Q: What does LDA give for Mg3PtAg2 [#164] (compare: mixture)?
A: The LDA-calculated energy gap is 0.00 eV.